Simulation summary

orthorhombic ordered Cs2.5Na0.5H2F (Cmmm, No. 65)
functional: SevenNet-l3i5 (machine-learned potential)
bulk modulus: 11 GPa

tetragonal ordered K0.5Rb0.5NaS (P4mm, No. 99)
functional: WC
bulk modulus: 25 GPa

In2TeSe (P-6m2)
functional: PET-OMAD-S+D3(BJ) (machine-learned potential)
bulk modulus: 31 GPa

Y4As3Sb (Cmmm)
functional: PET-OMat-S (machine-learned potential)
bulk modulus: 70 GPa

monoclinic ordered Mg1.5Cd0.5OS (C2, No. 5)
functional: SevenNet-l3i5+D3(BJ) (machine-learned potential)
bulk modulus: 73 GPa

rhombohedral ordered In0.8Al0.2P0.2As0.8 (R3m, No. 160)
functional: PET-OMat-S (machine-learned potential)
bulk modulus: 53 GPa

tetragonal BaRh2Sb2 (I4/mmm, No. 139)
functional: SevenNet-l3i5 (machine-learned potential)
remark: doubtful: it relaxed to a cell whose proportions differ from the given one's by over 8%
bulk modulus: 59 GPa

rhombohedral KLi2Sb (R3m, No. 160)
functional: BLYP
bulk modulus: 16 GPa